{"compound": "monoclinic Mg₂ZnTe₃(010) surface", "space_group": "Cc", "system": "13.4 Å slab", "method": "DFT-r2SCAN", "theoretical smallest direct gap [eV]": 2.719}
{"compound": "Ca₃Pd₂Au", "system": "(110)-oriented film, approximately 7 Å thick, with Hg on the outermost Au sites", "method": "TM", "work function [eV]": 3.2}
{"compound": "tetragonal chromium monoboride(100) surface", "system": "5.8 Å slab", "method": "DFT-r2SCAN", "remark": "doubtful", "net magnetic moment [μB/atom]": 0.5}
{"compound": "Nb5Cu", "space_group": "P4/mmm", "system": "(110) surface, 7.0 Å film", "method": "GAM", "remark": "doubtful: it includes the strain energy of another functional's geometry", "surface energy [J/m2]": 2.6}
{"compound": "hexagonal Sc₄InSnC₂", "space_group": "P6̄m2", "system": "niobium atom occupying a scandium lattice site (NbSc) (site 1 of 2), site fraction 1/16", "method": "DFT-r2SCAN", "density of states within about 0.4 eV of the Fermi level [states/eV per atom]": 0.403}
{"compound": "cubic La₄Se₃S", "space_group": "Pm3̄m", "method": "DFT-PBEsol", "longitudinal speed of sound in a polycrystal [km/s]": 4.506, "transverse speed of sound in a polycrystal [km/s]": 2.420, "elastic Debye temperature [K]": 269.5}
{"compound": "Zr5FeZn4", "space_group": "P4/mmm", "method": "WC", "theoretical band gap [eV]": 0.0}
{"compound": "Ruddlesden-Popper Sr₃Mn₂O₇", "system": "neutral oxygen vacancy (VO) (site 3 of 3), 48-atom supercell", "method": "DFT-r2SCAN", "remark": "not the ground state", "mean outward shift of the defect site's first shell of neighbours [Å]": 0.059, "largest shift of a host atom [Å]": 0.184}